With DFT (PBE), we obtain for B substituting for C in Nb2SC MAX phase (P63/mmc) (1 in 8) (remark: doubtful: it includes the strain energy of another functional's geometry) an energy of substitution of -0.34 eV.
Calculations on Ta substituting for Ti in HfTiSi4 (P2/c) (1 in 4) with DFT (PBE) yield an energy of substitution of 0.11 eV.
With DFT (PBEsol), we obtain for an arsenic dopant on a germanium site (As_Ge) in GeSi7 (R3) (1/4 substitution) (remark: doubtful: it includes the strain energy of another functional's geometry) an energy of substitution of 0.11 eV.
Calculations on Bi substituting for Te (site 3 of 6) in Hg2ZnTe3 (P1) (1 in 12) with DFT (PBEsol) yield an energy of substitution of 1.32 eV.
Calculations on Cl substituting for Se in Zn4S3Se (Amm2) (1 in 4) with PET-OMat-S (machine-learned potential) yield an energy of substitution of 0.21 eV.
With r2SCAN meta-GGA, we obtain for a tellurium dopant on an antimony site (Te_Sb) in AsMg2Na2Sb (Pmma) (1/4 substitution) (remark: doubtful: it includes the strain energy of another functional's geometry) an energy of substitution of 0.36 eV.
With DFT (PBEsol), we obtain for a lanthanum dopant on a strontium site (La_Sr) in Al4Sr (I4/mmm) (1/5 substitution) an energy of substitution of -0.52 eV.
Calculations on Nb substituting for W in W (Im-3m) (1 in 32) with DFT (PBEsol) yield an energy of substitution of -0.32 eV.
Calculations on an aluminum dopant on a beryllium site (Al_Be) in anti-bixbyite Be3P2 (1/24 substitution) with r2SCAN+D3(BJ)-ATM (remark: doubtful) yield an energy of substitution of 1.31 eV.
With PET-OMat-S (machine-learned potential), we obtain for a copper dopant on a magnesium site (Cu_Mg) in MgO4Zn3 (P3m1) (1/4 substitution) an energy of substitution of 4.90 eV.
Calculations on a silicon dopant on an aluminum site (Si_Al) (site 2 of 3) in Al3Ga5Se8 (P3m1) (1/12 substitution) with PBE+D3(BJ) yield an energy of substitution of 1.99 eV.
Calculations on a gallium dopant on a tin site (Ga_Sn) in NbS4Sn (P-3m1) (1/4 substitution) with MACE-MPA-0 (machine-learned potential) (remark: doubtful: it includes the strain energy of another functional's geometry) yield an energy of substitution of -0.02 eV.
Calculations on an oxygen dopant on a nitrogen site (O_N) (next to 3 Hf and 3 Zr) in CHf2N3Zr2 (R-3m) (1/12 substitution) with MACE-MPA-0 (machine-learned potential) yield an energy of substitution of -1.53 eV.
Calculations on a fluorine dopant on an oxygen site (F_O) in N2OSi2 (Cmc2_1) (1/6 substitution) with SevenNet-l3i5 (machine-learned potential) yield an energy of substitution of 1.92 eV.
Calculations on a silver dopant on a sodium site (Ag_Na) in AuNa2 (I4/mcm) (1/16 substitution) with MACE-MPA-0 (machine-learned potential) yield an energy of substitution of 0.36 eV.
Calculations on Hg substituting for Al in In2AlAs3 (Cm) (1 in 5) with revPBE+D3(BJ) (remark: doubtful: it includes the strain energy of another functional's geometry) yield an energy of substitution of 1.71 eV.
With rev-vdW-DF2, we obtain for a boron dopant on a carbon site (B_C) (next to 4 Si) in C2SiW (P3m1) (1/16 substitution) (remark: doubtful: it includes the strain energy of another functional's geometry) an energy of substitution of 1.10 eV.
With PET-OMAD-S (machine-learned potential), we obtain for an indium dopant on a cadmium site (In_Cd) in CdSe4Zn3 (P-43m) (1/4 substitution) an energy of substitution of 0.46 eV.
Calculations on a zinc dopant on an aluminum site (Zn_Al) (site 1 of 3) in Al4Cu3LiO8 (C2) (1/8 substitution) with MACE-MPA-0 (machine-learned potential) yield an energy of substitution of 3.60 eV.
Calculations on a selenium dopant on an antimony site (Se_Sb) in AlAsGaSb (R3m) (1/7 substitution) with DFT (PBEsol) yield an energy of substitution of -0.22 eV.
With DFT (PBEsol), we obtain for a zinc dopant on a silver site (Zn_Ag) (site 3 of 3) in Ag3Sb (Pmm2) (1/24 substitution) (remark: doubtful: it includes the strain energy of another functional's geometry) an energy of substitution of 0.06 eV.
Calculations on an arsenic dopant on a phosphorus site (As_P) in AlInPSb (R3m) (1/7 substitution) with SevenNet-l3i5 (machine-learned potential) yield an energy of substitution of -0.03 eV.
Calculations on an antimony dopant on a tellurium site (Sb_Te) in MoS3TeW (P3m1) (1/4 substitution) with vdW-DF (remark: doubtful: it includes the strain energy of another functional's geometry) yield an energy of substitution of 0.84 eV.
With DFT (PBEsol), we obtain for F substituting for H in Li4RhH4 (I4/m) (1 in 16) an energy of substitution of -3.66 eV.
With optB88-vdW, we obtain for Ag substituting for Zn (site 1 of 2) in Pb2ZnO3 (P4mm) (1 in 4) (remark: doubtful: it includes the strain energy of another functional's geometry) an energy of substitution of 2.11 eV.
With DFT (PBEsol), we obtain for an antimony dopant on a tin site (Sb_Sn) in rocksalt SeSn (1/16 substitution) an energy of substitution of 0.78 eV.
Calculations on a nitrogen dopant on an oxygen site (N_O) (next to 2 Ta and 1 W) in O4TaW (P-42_1m) (1/16 substitution) with r2SCAN meta-GGA yield an energy of substitution of 2.97 eV.
Calculations on a boron dopant on a carbon site (B_C) in CO4Si (P2_1) (1/4 substitution) with DFT (PBEsol) yield an energy of substitution of -2.36 eV.
Calculations on a carbon dopant on an arsenic site (C_As) in Al4AsP3 (Amm2) ((001)-oriented, in-plane biaxial strain of -1.2%, 1 of 4 sites doped) with DFT (PBE) (remark: doubtful: it includes the strain energy of another functional's geometry) yield an energy of substitution of 1.73 eV.
Calculations on a phosphorus dopant on a carbon site (P_C) in CNb2Sn MAX phase (1/8 substitution) with DFT (PBEsol) yield an energy of substitution of 0.70 eV.
Calculations on a zinc dopant on an indium site (Zn_In) (site 1 of 2) in GaInP2 (R3m) (1/8 substitution) with DFT (PBEsol) yield an energy of substitution of 0.27 eV.
With MACE-MPA-0 (machine-learned potential), we obtain for a tin dopant on an indium site (Sn_In) (site 2 of 4) in AlGa3In4N8 (P3m1) (1/12 substitution) an energy of substitution of 0.21 eV.